{"formula": "clean monoclinic HfO2(-111) slab", "case": "surface Hf atom (bonded to 6 O, and to N of the adsorbate; 1.1 Å below the adsorbate-free surface's top heavy atom) beside intact adsorbed SiMe2(NMe2)2, adsorbate coverage of 0.76 per nm²", "xc": "r2SCAN+rVV10", "remark": "at best metastable, as a reacted form is lower", "length of the shortest hafnium–oxygen bond [Å]": 2.06, "maximum Hf–O bond length [Å]": 2.27, "hafnium–nitrogen bond distance to the adsorbate [Å]": 2.62}
{"formula": "amorphous SiO2 surface at a coverage of 4.1 F atoms per nm²", "case": "Hf atom (in C4H12HfO4; bonded to 4 O, and to O of the surface) of reacted Hf(OMe)4 (split into C3H9HfO3 (on O) and CH3O (on Si)), adsorbate coverage of 0.69 per nm²", "xc": "r2SCAN+rVV10", "remark": "one small patch, and a learned potential made the glass; the surface is metastable, as it has a lower form; other products may be lower", "length of the shortest hafnium–oxygen bond [Å]": 1.90, "maximum Hf–O bond length [Å]": 2.61, "adsorbate–surface Hf–O bond length [Å]": 2.00, "height above the topmost non-hydrogen atom of the adsorbate-free surface [Å]": 0.2}